{"compound": "monoclinic Ti₅MoC₆", "space_group": "#12", "method": "DFT-r2SCAN", "real part of the dielectric function at 633 nm": 12, "imaginary part of the dielectric function at 633 nm": 14}
{"compound": "rhombohedral BaAu₆Al", "space_group": "#166", "method": "DFT-r2SCAN", "absolute value of eQV_zz/h at the aluminum nucleus [MHz]": 18.4, "highest Al NQR frequency [MHz]": 5.53}
{"compound": "Pu2C2Cl", "space_group": "C2/c", "method": "DFT-r2SCAN", "computed band gap in the presence of spin-orbit coupling [eV]": 0.00}
{"compound": "tetragonal MnFe₄Al₃", "space_group": "#123", "method": "DFT-r2SCAN", "logarithmic derivative of the magnetic moment with respect to volume": 0.96, "bulk modulus [GPa]": 123}